When Al2Co4FeW (space group R-3m) is calculated with MACE-MPA-0 (machine-learned potential), the formation enthalpy is -0.26 eV per atom. We ran DFT (PBEsol) on Nb2Mo5 (space group C2/m) and found that its B_0 is 252 GPa. We ran hybrid DFT (HSE06) on SnGe5N8 (space group F-43m) and found that its formation enthalpy is 0.09 eV per atom. When AlAsSiS (space group P3m1) is calculated with rev-vdW-DF2, the calculated E_g^dir is 1.717 eV. When Cs3SO4H (space group P-43m) (cell parameters taken from Cs3SO4F) is calculated with MGGAC, the hole eff. mass (directional harmonic avg.) is 0.650 mₑ. We ran DFT (r2SCAN) on Sb2Ga2PAs3 (space group F-43m) and found that its volumetric mass density is 4.785 g cm⁻³, its nearest-neighbor distance averaged over all atoms is 2.537 Å, its lattice parameter along the a axis is 12.10 Å and its ⟨d_NN⟩ (Sb site, 4-fold coordination) is 2.731 Å. When Cu2Ta2C (space group R-3m) is calculated with SevenNet-l3i5 (machine-learned potential), the V/N is 13.9 Å³ per atom. We ran DFT (PBEsol) on Ga2MgSSe3 (space group P1) (uniaxial [001] strain of +2%, laterally clamped) and found that its strain energy E_s is 1.974 meV atom⁻¹ and its axial stress under uniaxial loading (tensile positive) is 1.379 GPa. We ran DFT-LDA on AlSn (space group P-6m2) and found that its electronic DOS in a window of about ±0.2 eV centered on the Fermi energy is 0.530 states/eV per atom. When Zn3SeTe2 (space group C222) (+0.75% biaxial strain parallel to (001)) is calculated with hybrid DFT (HSE06), the calculated E_gap is 1.09 eV. When Li2MgCdSb2 (space group P-4m2) is calculated with PBEsol+D3(BJ), the formation enthalpy is -0.45 eV per atom. When C16H4Cl4N4 (space group P-1) is calculated with HSE06+D3, the longest Cl–X distance (X = first-shell neighbor) is 1.705 Å. When La2OsRu2Ni (space group C2/m) is calculated with DFT (r2SCAN), the volumetric mass density is 10.98 g cm⁻³, the nearest-neighbor distance averaged over all atoms is 2.713 Å, the lattice parameter along the a axis is 8.658 Å, the lattice parameter b is 5.646 Å, the lattice parameter c is 5.363 Å and the ∠(a, c) of the conventional cell is 122.8 deg. We ran MACE-MPA-0 (machine-learned potential) on Cs2MnCl4 (space group I4/mmm) (remark: not the ground state) and found that its Voigt–Reuss–Hill shear modulus is 6.72 GPa, its Hill Young's modulus E_H is 17.89 GPa, its elastic stiffness c11 is 31.39 GPa, its elastic stiffness c12 is 9.82 GPa, its elastic stiffness c13 is 11.15 GPa and its elastic stiffness c33 is 32.35 GPa. When La3Pt7Pd2 (space group R-3m) is calculated with optB88-vdW (remark: doubtful: it includes the strain energy of another functional's geometry), the formation enthalpy is -0.96 eV per atom. When MnScC2 (space group P4/nmm) is calculated with PET-OMat-S (machine-learned potential), the B_0 is 198 GPa. When SnPb2SrTe3S (space group Pm) is calculated with DFT (r2SCAN), the volumetric mass density is 6.372 g cm⁻³, the nearest-neighbor distance averaged over all atoms is 3.032 Å, the lattice parameter along the a axis is 7.927 Å, the lattice parameter b is 4.501 Å, the lattice parameter c is 7.936 Å and the ∠(a, c) of the conventional cell is 107.6 deg. We ran optPBE-vdW on Co2ClI5 (space group Amm2) (cell parameters taken from V2ClI5) and found that its calculated E_gap is 0.62 eV. We ran DFT-LDA on Sr2Se3 (space group P-1) and found that its V/N is 28.0 Å³ per atom. We ran hybrid DFT (HSE06) on CuPtCe2Mg4 (space group Amm2) and found that its total magnetic moment per atom is 0.28 μ_B/atom. We ran DFT-LDA on a free-standing 2D crystal of Hg6TeS3Se2 (in-plane ε_xx = ε_yy = +2.4%) (remark: doubtful) and found that its IP is 5.74 eV. When Al3In3P5Sb (space group P3m1) (+3% biaxial strain parallel to (10-10)) is calculated with DFT (r2SCAN), the V/N is 25.3 Å³ per atom. When HgZnPb2Te4 (space group P2/m) (at p = 6 GPa) is calculated with PET-OMAD-S (machine-learned potential), the V/N is 26.1 Å³ per atom. We ran DFT (PBEsol) on Y5CSe4 (space group I4/m) and found that its V/N is 21.8 Å³ per atom. When BaYMn4P4 (space group P4/mmm) is calculated with DFT-LDA (remark: doubtful), the B_0 is 121 GPa. When Pb4CdS5 (space group I4/mmm) (cell parameters taken from CdPb4Se5) is calculated with HSEsol, the calculated E_gap is 1.56 eV. We ran rev-vdW-DF2 on PtNbS2Se2 (space group Pm) and found that its electronic DOS in a window of about ±0.2 eV centered on the Fermi energy is 0.521 states/eV per atom. When Mg3NiMn2 (space group P4/mmm) (cell parameters taken from Mn2NiAl3) is calculated with vdW-DF-cx, the total magnetic moment per atom is 0.89 μ_B/atom. When Hg2Pb2S3Se (space group R3m) is calculated with PBEsol+D3 (remark: doubtful: so small a gap may close between the k-points), the calculated E_gap is 0.07 eV. When CoSi2 (space group I4/mcm) is calculated with DFT-LDA, the electronic DOS in a window of about ±0.2 eV centered on the Fermi energy is 0.348 states/eV per atom. When Hg3Cd3SSe5 (space group P3m1) is calculated with DFT (PBEsol), the V/N is 28.1 Å³ per atom. When Ge2H6O2S (space group Cmcm) (-2.25% uniaxial strain along [010], other dimensions held) is calculated with HSE06+D3, the nearest-neighbor distance averaged over all atoms is 1.499 Å, the minimum first-shell coordination distance d_min of Ge is 1.514 Å and the longest Ge–X distance (X = first-shell neighbor) is 1.517 Å.